Simulation summary

Within r²SCAN+rVV10, polar orthorhombic (Pca21) ZrO2 with Mg on 3.12% of the cation sites and compensating vacancies on 1.56% of the O sites (clamped to the polar phase's (001) plane at -3% biaxial strain, in its own lowest orientation, one quasi-random Zr31MgO63 cell) is found to have an effective coordination of Mg atoms of 5.5, a mean bond distance of Mg to its bonded neighbours of 2.103 Å, an effective coordination of Zr atoms of 6.7, a mean bond distance of Zr to its bonded neighbours of 2.134 Å, an effective coordination of O atoms of 3.4 and a mean bond distance of O to its bonded neighbours of 2.132 Å.

Mg:HfO2 in the antipolar Pbca phase, 3.12 cation% Mg, with compensating V_O on 1.56% of O sites (epitaxially strained to the (001) plane of the polar phase at -3% biaxial strain, in its own lowest-energy orientation, single Hf31MgO63 SQS) was studied in r²SCAN+rVV10, where its effective coordination of Mg atoms equals 5.8, its mean bond distance of Mg to its bonded neighbours equals 2.118 Å, its effective coordination of Hf atoms equals 6.7, its mean bond distance of Hf to its bonded neighbours equals 2.122 Å, its effective coordination of O atoms equals 3.4 and its mean bond distance of O to its bonded neighbours equals 2.120 Å.

Within r²SCAN+rVV10, Mg:Hf0.5Zr0.5O2 in the antipolar Pbca phase, 3.12 cation% Mg, with compensating V_O on 1.56% of O sites (epitaxially strained to the (111) plane of the polar phase at -3% biaxial strain, in its own lowest-energy orientation, single Zr16Hf15MgO63 SQS) is found to have an effective coordination of Mg atoms of 5.7, a mean bond distance of Mg to its bonded neighbours of 2.091 Å, an effective coordination of Hf atoms of 6.7, a mean bond distance of Hf to its bonded neighbours of 2.107 Å, an effective coordination of Zr atoms of 6.7 and a mean bond distance of Zr to its bonded neighbours of 2.127 Å.